| compound | method | d(C–H) at the transition state for the bond being cleaved [angstrom] | r(H···O) of the newly forming bond in the transition structure [angstrom] | modulus of the imaginary harmonic frequency of the transition structure on a rigid slab [1/cm] | net Bader charge of the adsorbate at the transition state [e] | ZPE(TS) − ZPE(reactant state) [eV] |
|---|---|---|---|---|---|---|
| elementary step CH3C(C)CC(CH2)CH2* + O* → CH3C(C)CC(CH)CH2* + OH* on Ru(10-15) | rev-vdW-DF2 | 1.44 | 1.36 | 1656 | -1.83 | -0.15 |